DFT results

At the r2SCAN level, Ba3La4O9(01-15) (No. 146) shows a surface energy σ of 0.76 J m⁻².
According to r2SCAN+rVV10, Ag2BeSnS4(112) (No. 121) (remark: may be polar) has a surface energy σ of 0.62 J m⁻².
At the r2SCAN level, CuIn3Se5(021) (No. 20) shows a surface energy σ of 0.40 J m⁻².
According to r2SCAN, the (110) surface of PbTi2O6 (C2/m) has a surface energy σ of 0.88 J m⁻².
At the r2SCAN level, Y4As3(01-18) (No. 166) shows a surface energy σ of 0.75 J m⁻².
According to r2SCAN+U, Mn3(BO3)2(011) (No. 58) has a surface energy σ of 0.63 J m⁻².
According to r2SCAN, ordered CdGeAs0.5P1.5(201) (No. 5) has a surface energy σ of 0.70 J m⁻².
At the r2SCAN level, SrNi2P4(113) (No. 70) (NM calculation) shows a surface energy σ of 0.91 J m⁻².